First-principles data

- FeCo2Al8 in Immm: DFT-PBEsol (remark: not the ground state) magnetic moment per atom 0.08 Bohr magnetons per atom
- orthorhombic PdCu2Ag2 in Amm2, No. 38: EAM (force field) transverse wave speed cT in a polycrystalline solid 1.869 km s⁻¹, ΘD (elastic) 255.9 K
- orthorhombic Ga2IrLa5 in Pbam, No. 55: DFT-r2SCAN unit-cell parameter a 8.125 Å, unit cell dimension b 12.28 Å, cell length c 4.782 Å, ρ 7.142 g/cm³, average nearest-neighbor distance ⟨dNN⟩ 2.982 Å, minimum distance between any two atoms 2.763 Å
- orthorhombic WYO4(010) slab in Cmmm, No. 65, slab thickness = 3.4 Å: DFT (LDA) (remark: doubtful: it includes the strain energy of another functional's geometry) E_surf 1.24 J/m2
- monoclinic BiBa5SbO2 in Cm, No. 8: PBEsol+D3 formation energy -1.86 eV atom⁻¹
- monoclinic Ga6N5Sb in Pm, No. 6, neutral N_Ga (site 1 of 6), supercell size: 24 atoms, reference: pure elements: DFT-PBEsol defect formation energy 1.69 eV
- trigonal GaMnInF6 in P312, No. 149, neutral F_i, periodic cell with 27 atoms: PBEsol+DMFT max. long-lived d moment (PM state) 4.905 Bohr magnetons, largest equal-time local magnetic moment of any d shell 4.914 Bohr magnetons
- tetragonal AgZr2 in I4/mmm, No. 139, In_Ag, x_In = 11.1%: DFT-r2SCAN DOS within ~0.4 eV of EF 0.720 states/eV per atom
- monoclinic La2C2N4O in C2/c, No. 15, Br_O, substitution level 1/6: MS0 M_tot per cell 1 Bohr magnetons, largest local magnetic moment (spin contribution) 0.134 Bohr magnetons
- triclinic Ru7SSi8 in P1, No. 1, large pair separation: r2SCAN+D3(BJ)-ATM theoretical gap between the highest occupied and lowest unoccupied levels 0.000 eV
- tetragonal AgBSe2(110) slab in I-42d, No. 122, slab thickness = 6.0 Å: vdW-DF-C09 IP 5.56 eV
- tetragonal Ni2TbP2(100) slab in I4/mmm, No. 139, slab thickness = 5.7 Å: PBEsol+SOC work function 3.97 eV
- orthorhombic In3NAsSb in Imm2, No. 44, Cd_In (site 1 of 3), substitution level 1/15: DFT-HSE06 DOS within ~0.4 eV of EF 0.108 states/eV per atom
- tetragonal MgCs2Br4 in I4/mmm, No. 139: MACE-MPA-0+D3(BJ) (machine-learned potential) formation energy -1.98 eV atom⁻¹
- orthorhombic AlGa2InP4 in Amm2, No. 38, neutral P_Ga (site 1 of 2), periodic cell with 32 atoms: DFT-r2SCAN (remark: doubtful: the moment doesn't fit the electron count, so bands are partly filled on this k-mesh) theoretical maximum gap around the Fermi energy 0.277 eV, theoretical gap between the highest occupied and lowest unoccupied levels 0.000 eV
- orthorhombic CuPd2Ca2(100) slab in Fdd2, No. 43, slab thickness = 4.8 Å: DFT-PBEsol work function 3.34 eV
- trigonal Al5InPAs5 in P3m1, No. 156, neutral V_In, periodic cell with 48 atoms: DFT-r2SCAN avg. 1NN radial relaxation around the defect (+ outward, − inward) -0.272 Å, maximum host-atom displacement 0.407 Å
- monoclinic InAu5 in P2/m, No. 10: vdW-DF3-opt1 DOS within ~0.2 eV of EF 0.301 states/eV per atom
- InAl3N2P2 in P3m1, Si substituting for Al (site 2 of 3), 1 in 12: DFT-PBEsol substitutional energy 2.02 eV
- hexagonal SrP in P-62m, No. 189, Se_P (site 1 of 2), substitution level 1/18: r2SCAN+SOC (remark: doubtful: it includes the strain energy of another functional's geometry) substitutional energy -0.44 eV
- cubic Cu2PdPt(110) slab in Fm-3m, No. 225, slab thickness = 10.5 Å: EAM (force field) E_surf 1.88 J/m2
- Ba2UMnS5O in I4mm: DFT-HSE06 theoretical band-gap energy 1.62 eV
- orthorhombic Sn3InAu6 in Cmc2_1, No. 36: DFT-HSE06 DOS within ~0.4 eV of EF 0.311 states/eV per atom
- Y4AgSeS2 in P2/m, neutral Ag-on-Se antisite, 32-atom cell, from the pure elements: DFT-r2SCAN defect formation energy 3.76 eV
- tetragonal Cu3AuSr2As4 in P-4m2, No. 115: DFT-r2SCAN unit-cell parameter a 4.375 Å, cell length c 10.16 Å
- orthorhombic GaInPSb(100) slab in Pmm2, No. 25, slab thickness = 14.7 Å: sX-LDA theoretical band-gap energy 0.49 eV
- monoclinic Cu4Mg2SiGeS6Se2 in Cm, No. 8: DFT-HSE06 ρ 3.925 g/cm³, average nearest-neighbor distance ⟨dNN⟩ 2.268 Å, unit-cell parameter a 10.57 Å, unit cell dimension b 7.756 Å, cell length c 7.784 Å, conventional unit-cell parameter β 90.50 deg
- MnPt8 in I4/mmm, neutral Pt vacancy (next to 1 Mn and 11 Pt), 27-atom cell: DFT-r2SCAN avg. 1NN radial relaxation around the defect (+ outward, − inward) -0.054 Å, maximum host-atom displacement 0.069 Å
- monoclinic SnGe7 in C2/m, No. 12, neutral V_Ge (site 5 of 5), periodic cell with 32 atoms: GFN1-xTB (tight binding) (remark: doubtful: a label or description may not fit the structure that was computed) DOS within ~0.4 eV of EF 0.285 states/eV per atom
- Sr3Pd4Sb4 in Pmmm: HSE12 DOS within ~0.4 eV of EF 0.220 states/eV per atom
- tetragonal InNbZr2 in P4/mmm, No. 123: PET-OMAD-S (machine-learned potential) atomic volume 20.6 Å^3/atom
- trigonal CoCaTeO6 in P312, No. 149, neutral Li_i, periodic cell with 27 atoms: optB88-vdW DOS within ~0.4 eV of EF 0.449 states/eV per atom, spin polarization near EF -58.08 %, M_tot per cell 2.09 Bohr magnetons, largest local magnetic moment (spin contribution) 0.535 Bohr magnetons